Calculated properties

| Compound | Case | Functional | Result |
|---|---|---|---|
| 2H-tungsten diselenide | Se vacancy paired with a H interstitial defect, 2H phase, experimental lattice constants, charge state +1, C_3v symmetry | r2SCAN | mean distance from H to 3 W neighbours (for the defect's H) 2.043 Å; net spin moment 0 μB |
| 2H-tungsten disulfide | S vacancy paired with a H interstitial defect, 2H phase, experimental lattice constants, charge state +1, C_3v symmetry | PBEsol | mean distance from H to 3 W neighbours (for the defect's H) 2.043 Å |